Relaxed structures from a DFT study of monolayer H-MoTe2 on a polar monolayer of α-In2Se3-type Ga2Te3; 2×2 on √3×√3 cells, rotated by 30°, the polar layer strained to fit

They can include metastable forms, forms that only their symmetry keeps from distorting, and reference structures, such as a clean host or a free molecule. Many lattices were held, and may come from another functional.

A free-standing sheet (2 Ga and 3 Te atoms), relaxed in r2SCAN+rVV10:
5
Lattice="3.5362 -2.0416 0 3.5362 2.0416 0 0 0 21" pbc="T T F"
Te 0 0 7.052
Ga 2.357 0 8.299
Te 2.357 0 10.845
Ga 4.715 0 12.564
Te 0 0 13.948

A free-standing sheet (2 Ga and 3 Te atoms), relaxed in rev-vdW-DF2:
5
Lattice="3.5229 -2.0339 0 3.5229 2.0339 0 0 0 21" pbc="T T F"
Te 0 0 6.998
Ga 2.349 0 8.284
Te 2.349 0 10.857
Ga 4.697 0 12.586
Te 0 0 14.001

A free-standing sheet (6 Ga, 4 Mo and 17 Te atoms), loosely relaxed in rev-vdW-DF2:
27
Lattice="6.1018 -3.5229 0 6.1018 3.5229 0 0 0 28" pbc="T T F"
Te 2.036 -1.174 6.826
Te 6.1 -1.173 6.826
Te 4.067 2.347 6.826
Ga 8.133 -2.348 8.113
Ga 6.104 1.176 8.113
Ga 10.17 1.171 8.113
Te 8.134 -2.347 10.689
Te 6.104 1.175 10.689
Te 10.169 1.172 10.689
Ga 0 0 12.426
Ga 4.068 0 12.408
Ga 8.136 0 12.427
Te 2.047 -1.166 13.846
Te 6.088 -1.167 13.846
Te 4.068 2.333 13.846
Te 7.133 -1.768 17.519
Te 4.068 0 17.504
Te 10.169 0.015 17.519
Te 7.106 1.753 17.519
Mo 3.044 -1.753 19.333
Mo 0 0 19.334
Mo 6.098 -0.011 19.333
Mo 3.062 1.763 19.333
Te 7.126 -1.765 21.148
Te 10.169 0.008 21.148
Te 7.112 1.757 21.148
Te 4.068 0 21.151

A free-standing sheet (6 Ga, 4 Mo and 17 Te atoms), loosely relaxed in rev-vdW-DF2:
27
Lattice="6.1018 -3.5229 0 6.1018 3.5229 0 0 0 28" pbc="T T F"
Te 0 0 6.81
Te 4.068 0 6.831
Te 8.136 0 6.812
Ga 6.109 -1.179 8.105
Ga 10.17 -1.166 8.105
Ga 8.128 2.345 8.105
Te 2.04 -1.173 10.681
Te 6.097 -1.17 10.681
Te 4.066 2.342 10.681
Ga 8.119 -2.342 12.412
Ga 6.116 1.185 12.412
Ga 10.172 1.157 12.412
Te 4.068 0 13.803
Te 0 0 13.857
Te 8.136 0 13.853
Te 7.118 -1.763 17.497
Te 4.068 0 17.526
Te 10.171 0 17.497
Te 7.118 1.763 17.497
Mo 9.149 -1.756 19.323
Mo 0 0 19.319
Mo 6.108 0 19.323
Mo 9.15 1.756 19.323
Te 7.118 -1.763 21.139
Te 4.068 0 21.134
Te 10.171 0 21.139
Te 7.118 1.763 21.139

A free-standing sheet (6 Ga, 4 Mo and 17 Te atoms), relaxed in r2SCAN+rVV10:
27
Lattice="6.1249 -3.5362 0 6.1249 3.5362 0 0 0 28" pbc="T T F"
Te 8.163 -2.356 6.849
Te 6.127 1.181 6.849
Te 10.209 1.176 6.849
Ga 0 0 8.099
Ga 4.083 0 8.09
Ga 8.167 0 8.097
Te 0 0 10.65
Te 4.083 0 10.632
Te 8.167 0 10.646
Ga 6.126 -1.18 12.359
Ga 10.209 -1.178 12.359
Ga 8.165 2.357 12.359
Te 4.081 -2.348 13.749
Te 2.051 1.176 13.749
Te 6.118 1.172 13.749
Te 4.083 0 17.536
Te 7.133 -1.761 17.55
Te 10.208 -0.015 17.55
Te 7.158 1.775 17.55
Mo 3.072 -1.771 19.345
Mo 0 0 19.349
Mo 6.122 0.009 19.345
Mo 3.056 1.761 19.345
Te 7.14 -1.764 21.144
Te 4.083 0 21.144
Te 10.207 -0.007 21.144
Te 7.152 1.771 21.144

A free-standing sheet (6 Ga, 4 Mo and 17 Te atoms), loosely relaxed in rev-vdW-DF2:
27
Lattice="6.1018 -3.5229 0 6.1018 3.5229 0 0 0 28" pbc="T T F"
Te 2.035 -1.174 6.773
Te 6.101 -1.173 6.773
Te 4.068 2.347 6.773
Ga 0 0 8.189
Ga 4.068 0 8.192
Ga 8.136 0 8.189
Te 8.133 -2.348 9.924
Te 6.104 1.176 9.924
Te 10.17 1.171 9.924
Ga 8.132 -2.348 12.5
Ga 6.104 1.177 12.5
Ga 10.17 1.171 12.5
Te 2.042 -1.171 13.792
Te 6.095 -1.169 13.792
Te 4.066 2.34 13.792
Te 7.132 -1.769 17.583
Te 4.068 0 17.568
Te 10.169 0.015 17.583
Te 7.106 1.754 17.583
Mo 3.044 -1.754 19.397
Mo 0 0 19.4
Mo 6.099 -0.009 19.397
Mo 3.06 1.763 19.397
Te 7.125 -1.764 21.212
Te 4.068 0 21.214
Te 10.168 0.006 21.212
Te 7.114 1.757 21.212

A free-standing sheet (6 Ga, 4 Mo and 17 Te atoms), loosely relaxed in rev-vdW-DF2:
27
Lattice="6.1018 -3.5229 0 6.1018 3.5229 0 0 0 28" pbc="T T F"
Te 0 0 6.757
Te 4.068 0 6.769
Te 8.136 0 6.758
Ga 8.132 -2.347 8.177
Ga 6.105 1.177 8.177
Ga 10.17 1.17 8.177
Te 6.105 -1.177 9.911
Te 10.17 -1.17 9.911
Te 8.132 2.347 9.911
Ga 6.114 -1.183 12.486
Ga 10.171 -1.159 12.486
Ga 8.122 2.342 12.486
Te 4.068 0 13.741
Te 0 0 13.799
Te 8.136 0 13.793
Te 7.118 -1.762 17.568
Te 4.068 0 17.593
Te 10.17 0 17.568
Te 7.118 1.762 17.568
Mo 9.15 -1.757 19.393
Mo 0 0 19.388
Mo 6.106 0 19.393
Mo 9.15 1.757 19.393
Te 7.118 -1.763 21.208
Te 4.068 0 21.206
Te 10.171 0 21.208
Te 7.118 1.763 21.208

A free-standing sheet (6 Ga, 4 Mo and 17 Te atoms), relaxed in r2SCAN+rVV10:
27
Lattice="6.1249 -3.5362 0 6.1249 3.5362 0 0 0 28" pbc="T T F"
Te 8.164 -2.356 6.814
Te 6.127 1.181 6.814
Te 10.209 1.176 6.814
Ga 2.043 -1.178 8.198
Ga 6.124 -1.178 8.198
Ga 4.083 2.356 8.198
Te 0 0 9.926
Te 4.083 0 9.902
Te 8.167 0 9.922
Ga 4.083 0 12.445
Ga 0 0 12.474
Ga 8.167 0 12.47
Te 4.081 -2.342 13.711
Te 2.056 1.173 13.711
Te 6.113 1.169 13.711
Te 7.134 -1.761 17.594
Te 4.083 0 17.582
Te 10.208 -0.014 17.594
Te 7.158 1.775 17.594
Mo 3.071 -1.77 19.389
Mo 0 0 19.391
Mo 6.122 0.009 19.389
Mo 3.056 1.762 19.389
Te 7.14 -1.764 21.187
Te 4.083 0 21.188
Te 10.207 -0.007 21.187
Te 7.152 1.771 21.187

A free-standing sheet (6 Ga, 4 Mo and 17 Te atoms), relaxed in rev-vdW-DF2:
27
Lattice="6.1018 -3.5229 0 6.1018 3.5229 0 0 0 28" pbc="T T F"
Te 8.132 -2.347 6.831
Te 6.105 1.177 6.831
Te 10.17 1.17 6.831
Ga 0 0 8.122
Ga 4.068 0 8.11
Ga 8.136 0 8.12
Te 0 0 10.703
Te 4.068 0 10.679
Te 8.136 0 10.698
Ga 2.033 -1.174 12.424
Ga 6.102 -1.175 12.424
Ga 4.069 2.349 12.424
Te 4.065 -2.339 13.85
Te 2.044 1.172 13.85
Te 6.095 1.167 13.85
Te 7.105 -1.753 17.514
Te 4.068 0 17.498
Te 10.169 -0.016 17.514
Te 7.132 1.769 17.514
Mo 3.062 -1.764 19.327
Mo 0 0 19.331
Mo 6.099 0.011 19.327
Mo 3.043 1.753 19.327
Te 7.112 -1.757 21.143
Te 4.068 0 21.145
Te 10.169 -0.008 21.143
Te 7.126 1.764 21.143

A free-standing sheet (6 Ga, 4 Mo and 17 Te atoms), relaxed in rev-vdW-DF2:
27
Lattice="6.1018 -3.5229 0 6.1018 3.5229 0 0 0 28" pbc="T T F"
Te 8.133 -2.348 6.783
Te 6.104 1.176 6.783
Te 10.17 1.171 6.783
Ga 2.034 -1.174 8.199
Ga 6.102 -1.174 8.199
Ga 4.068 2.349 8.199
Te 0 0 9.944
Te 4.068 0 9.913
Te 8.136 0 9.939
Ga 0 0 12.522
Ga 4.068 0 12.484
Ga 8.136 0 12.516
Te 4.065 -2.329 13.799
Te 2.052 1.167 13.799
Te 6.086 1.162 13.799
Te 7.106 -1.753 17.573
Te 4.068 0 17.559
Te 10.169 -0.015 17.573
Te 7.132 1.769 17.573
Mo 3.061 -1.764 19.386
Mo 0 0 19.389
Mo 6.099 0.01 19.386
Mo 3.044 1.754 19.386
Te 7.112 -1.757 21.202
Te 4.068 0 21.204
Te 10.169 -0.008 21.202
Te 7.126 1.765 21.202

A free-standing sheet (2 Ga and 3 Te atoms), relaxed in optB86b-vdW:
5
Lattice="3.5184 -2.0314 0 3.5184 2.0314 0 0 0 21" pbc="T T F"
Te 0 0 7.002
Ga 2.346 0 8.288
Te 2.346 0 10.858
Ga 4.691 0 12.583
Te 0 0 13.997

A free-standing sheet (6 Ga, 4 Mo and 17 Te atoms), relaxed in optB86b-vdW:
27
Lattice="6.0941 -3.5184 0 6.0941 3.5184 0 0 0 28" pbc="T T F"
Te 8.122 -2.344 6.834
Te 6.097 1.175 6.834
Te 10.158 1.169 6.834
Ga 0 0 8.125
Ga 4.063 0 8.114
Ga 8.125 0 8.123
Te 0 0 10.703
Te 4.063 0 10.679
Te 8.125 0 10.698
Ga 2.03 -1.173 12.419
Ga 6.094 -1.174 12.419
Ga 4.063 2.346 12.419
Te 4.06 -2.336 13.844
Te 2.041 1.17 13.844
Te 6.087 1.165 13.844
Te 7.096 -1.751 17.51
Te 4.063 0 17.494
Te 10.157 -0.016 17.51
Te 7.123 1.767 17.51
Mo 3.058 -1.762 19.324
Mo 0 0 19.327
Mo 6.091 0.011 19.324
Mo 3.039 1.751 19.324
Te 7.103 -1.754 21.14
Te 4.063 0 21.142
Te 10.156 -0.008 21.14
Te 7.117 1.762 21.14

A free-standing sheet (6 Ga, 4 Mo and 17 Te atoms), relaxed in optB86b-vdW:
27
Lattice="6.0941 -3.5184 0 6.0941 3.5184 0 0 0 28" pbc="T T F"
Te 8.123 -2.345 6.788
Te 6.096 1.175 6.788
Te 10.157 1.17 6.788
Ga 2.031 -1.173 8.203
Ga 6.094 -1.173 8.203
Ga 4.063 2.346 8.203
Te 0 0 9.943
Te 4.063 0 9.913
Te 8.125 0 9.938
Ga 0 0 12.517
Ga 4.063 0 12.48
Ga 8.125 0 12.512
Te 4.06 -2.326 13.794
Te 2.049 1.165 13.794
Te 6.079 1.161 13.794
Te 7.096 -1.751 17.567
Te 4.063 0 17.553
Te 10.156 -0.016 17.567
Te 7.123 1.767 17.567
Mo 3.058 -1.762 19.381
Mo 0 0 19.383
Mo 6.091 0.01 19.381
Mo 3.04 1.751 19.381
Te 7.103 -1.755 21.197
Te 4.063 0 21.199
Te 10.156 -0.008 21.197
Te 7.117 1.762 21.197
